{"formula": "ordered Ni2Ge0.5Si0.5", "sg": "P-6", "xc": "MACE-MPA-0 (machine-learned potential)", "heat of formation [eV atom⁻¹]": -0.43}
{"formula": "CaMgAsI", "sg": "Pmm2", "case": "+3% biaxial strain in the (001) plane, other dimensions held", "xc": "PBE+D3(BJ)", "strain-induced change in total energy [meV/atom]": 11.35, "average in-plane stress (σxx + σyy)/2 (tensile > 0) [GPa]": 1.586}
{"formula": "Ag-Cu-Al compound AgCu5Al2", "sg": "R-3m", "xc": "GGA-PBEsol", "average volume per atom [Å³ per atom]": 12.8}
{"formula": "ordered In0.75Al0.25Sb", "sg": "Pm", "xc": "GGA-PBE", "lattice parameter a [angstrom]": 7.979, "unit cell dimension b [angstrom]": 4.604, "c-axis length [angstrom]": 15.18, "density ρ [g cm⁻³]": 5.114, "avg. NN distance rNN [angstrom]": 2.794, "cell angle beta (conventional cell) [deg]": 90.03}
{"formula": "W2V2Se3Te5", "sg": "P3m1", "case": "on the lattice of W2Mo2Se3Te5", "xc": "rev-vdW-DF2", "avg. NN distance rNN [angstrom]": 2.618, "⟨dNN⟩ (V site, 6-fold coordination) [angstrom]": 2.600}
{"formula": "CuIn", "sg": "P3m1", "case": "on the lattice of AgIn", "xc": "GGA-PBEsol", "average DOS within approximately ±0.2 eV of the Fermi level [states/eV per atom]": 0.394, "average vF [10⁵ m/s]": 9.366}
{"formula": "LaScFe4", "sg": "F-43m", "xc": "PET-OMat-S (machine-learned potential)", "average volume per atom [Å³ per atom]": 16.0}
{"formula": "zinc-blende ZnSe", "sg": "F-43m", "experimental value": "density 5.27 g/cm³ (300 K), a = 5.666 Å (zincblende (B3))", "xc": "GGA-PBEsol", "density ρ [g cm⁻³]": 5.374, "avg. NN distance rNN [angstrom]": 2.438, "lattice parameter a [angstrom]": 5.630, "⟨dNN⟩ (Se site, 4-fold coordination) [angstrom]": 2.438}